Simulation summary

At the HSE06 level, a Mn-on-Hf substitution in m-hafnium dioxide (spin state with total moment 3 μB for defect charge 0 and 4 μB for defect charge -1) (remark: such energies were too low in their lab check) shows a vertical photoluminescence energy for electron capture at charge 0 of 2.42 eV and an E$_{opt}$ (vertical), electron photoionization to the conduction band from charge -1 of 5.00 eV.